DFT results

With transition-state theory on optB88-vdW//r2SCAN+rVV10, we obtain for (benzene)(1,3-cyclohexadiene)ruthenium adsorbed on a full inhibitor layer of bis(dimethylamino)dimethylsilane (bound by SiMe2(NMe2)2 → SiC6H17N2* + ½ H2; 1.9 per nm²), less one molecule per cell, on clean ruthenium (0001) surface (1.57 nm² surface unit cell, gas-phase pressure of 10 Pa) (remark: not checked against measurements; with estimated vibrations) a log10 of the equilibrium fractional coverage of the molecular (non-dissociated) precursor state at 250 °C, ignoring its reactions of 0.0. Calculations on GeH4 adsorbed on amorphous SiO2 with 4.1 OH/nm² (1.45 nm² surface unit cell, gas-phase pressure of 10 Pa) with transition-state theory on HSE06-D3(BJ)//r2SCAN+rVV10 (remark: not checked against measurements; one patch of a glass that a learned potential made; the reference surface relaxed to a lower form; the slab has a lower form) yield a log10 of the equilibrium fractional coverage of the molecular (non-dissociated) precursor state at 250 °C, ignoring its reactions of -7.0. Calculations on RuO4 adsorbed on a full inhibitor layer of benzotriazole (bound by benzotriazole + NH2* → C6H4N3* + NH3; 3.4 per nm²), less one molecule per cell, on a-Si3N4 with 4.3 NH2/nm² and 4.3 NH/nm² (1.16 nm² surface unit cell, gas-phase pressure of 10 Pa) with transition-state theory on rev-vdW-DF2//r2SCAN+rVV10 (remark: not checked against measurements; one patch of a glass that a learned potential made; the slab has a lower form; with estimated vibrations) yield a log10 of the equilibrium fractional coverage of the molecular (non-dissociated) precursor state at 250 °C, ignoring its reactions of -6.8. Calculations on tricarbonyl(trimethylenemethane)ruthenium adsorbed on a full inhibitor layer of acetylacetone (enol) (bound by Hacac + OH* → C5H7O2* + H2O; 3.3 per nm²) on amorphous HfO2 with 6.7 OH/nm² (1.19 nm² surface unit cell, gas-phase pressure of 10 Pa) with transition-state theory on HSE06-D3(BJ)//r2SCAN+rVV10 (remark: not checked against measurements; one patch of a glass that a learned potential made; with estimated vibrations) yield a log10 of the equilibrium fractional coverage of the molecular (non-dissociated) precursor state at 250 °C, ignoring its reactions of -8.9.